DFT results

Calculations on the (100) AlCaPt surface [P4/nmm] (4.2 Å thick film) with DFT (r2SCAN) yield a mean distance to the closest neighbouring atom of 2.569 Å, a slab thickness between the outermost nuclei of 3.020 Å and a minimum distance between any two atoms of 2.434 Å. With MACE-MPA-0 (machine-learned potential), we obtain for Co6V7 [R-3m] an E_f of -0.17 eV/atom. Calculations on KMgSbCl6 [P312] with DFT (PBEsol) yield a volume of 29.4 Å³ per atom. Calculations on MoO6Sr2W [C2/m] with DFT (PBEsol) yield a mean W–neighbor distance (6 nearest neighbors) of 1.966 Å. With DFT (LDA), we obtain for the (10-10) surface of Co3AuSn2 [P-3m1] (14.9 Å film) (remark: doubtful: it includes the strain energy of another functional's geometry) an E_surf of 2.01 J/m2. With DFT (r2SCAN), we obtain for AuCaPb2 [P4/nmm] a DOS near E_F (about ±0.4 eV) of 0.445 states/eV per atom. Calculations on As3Fe2Ge5P5Si3 [P1] with DFT (r2SCAN) (remark: doubtful) yield a CBM effective mass of 0.40 m0. With HSEsol, we obtain for the (10-11) Se3Ti2 surface [R-3c] (7.8 Å thick film) an IP of 5.10 eV.